monoclinic SnTi$_2$S$_5$Se in Cm; r²SCAN+rVV10; mean interatomic distance between titanium and its 6 nearest neighbouring atoms 2.457 Å